isolated (0001)-oriented La2O3 film with 4 cation layers, taken from the hexagonal P-3m1 structure, 2 F for each of 1 O removed from each face per 53 Å² cell, 2×2, Miller indices referred to a 3.9 × 3.9 × 6.1 Å cell by HSE06 on r²SCAN+rVV10 geometries (remark: this method missed its lab check; it may have no barrier to the lower form; only metastable; the k-mesh can miss a band edge) → bulk-referenced IP of the surface with the higher vacuum energy 6.39 eV, bulk-based ionization potential (IP) of the surface with lower E_vac 6.32 eV
unsupported 2-cation-layer HfO2 (001) slab cleaved from the tetragonal P42/nmc phase, H2O adsorbed on both surfaces at 2 per 25 Å² each, indexed to lattice parameters 3.6, 3.6 and 5.2 Å by r²SCAN+rVV10 (remark: not checked against measurements; it may have no barrier to the lower form; sensitive to the arrangement of H; only metastable; the k-mesh can miss a band edge) → higher of the two faces' vacuum levels minus the valence band edge energy 5.61 eV, ionization energy (IE) on the side with the lower vacuum energy 5.12 eV, electron affinity of the surface with the higher vacuum level 1.19 eV, electron affinity relative to the lower of the film's two vacuum levels 0.70 eV, theoretical E_g (counting any surface states) 4.4 eV
a free-standing (010) film of 6 cation layers cut from monoclinic (P21/c) ZrO2, with 2 H2O taken up on each face per 27 Å² cell by one-shot HSE06 on r²SCAN+rVV10 orbitals and geometries (remark: this method missed its lab check; sensitive to the arrangement of H; the k-mesh can miss a band edge) → average bulk-referenced IP of the two surfaces 6.80 eV
unsupported 3-cation-layer Hf0.5Zr0.5O2 (101) slab cleaved from the tetragonal P42/nmc phase, 3.6 × 3.6 × 5.2 Å indexing cell, Hf,Zr alternating planes, laterally relaxed, areas of the bulk-cut cell, bare by one-shot HSE06 on r²SCAN+rVV10 orbitals and geometries (remark: not checked against measurements; the k-mesh can miss a band edge) → higher of the two faces' vacuum levels minus the valence band edge energy 8.20 eV, ionization energy (IE) on the side with the lower vacuum energy 8.17 eV, electron affinity of the surface with the higher vacuum level 2.48 eV, electron affinity relative to the lower of the film's two vacuum levels 2.45 eV
slab model of the orthorhombic Pca21 ZrO2 (001) surface (free-standing, 6 cation layers), polar axis c, 1×2 cell, 2 OH⁻ on the positive face and 2 H⁺ on the negative face, co-doped with 1 Nb for Zr and 1 N for O per 53 Å² cell, dopants in the outermost cation layer at the positive face by one-shot HSE06 on r²SCAN+rVV10 orbitals and geometries (remark: not checked against measurements; includes a lasting rearrangement of the host; sensitive to the arrangement of H; the k-mesh can miss a band edge) → ionization potential E_vac − E_VBM at the positively polarized surface 7.38 eV, ionisation energy at the polarisation's negative face 6.63 eV, E_ea (positively polarised face) 2.59 eV, E_vac − E_CBM at the negative polar face 1.85 eV, theoretical E_g (counting any surface states) 4.8 eV